Simulation summary

Calculations on the lead hafnium sulfide PbHfS$_3$ (#63) (wavelength: 589) with HSE06 with independent particles yield an absorption coefficient α at λ = 589 nm from the HSE06 band structure of 0 per μm and an electronic dielectric constant ε$_∞$ (HSE06, IPA) of 8.55.

Calculations on Be$_4$Si$_{11}$H$_{21}$ (#2) (wavelength: 589) with HSE06 with independent particles yield an absorption coefficient α at λ = 589 nm from the HSE06 band structure of 0 per μm, an electronic dielectric constant ε$_∞$ (HSE06, IPA) of 3.71 and a V$_d$ (HSE06 bands) of 11.3.

With HSE06 with independent particles, we obtain for ZnSnO2 (Pbca) (wavelength: 589) an absorption coefficient α at λ = 589 nm from the HSE06 band structure of 0 per μm, an electronic dielectric constant ε$_∞$ (HSE06, IPA) of 4.33 and a V$_d$ (HSE06 bands) of 11.3.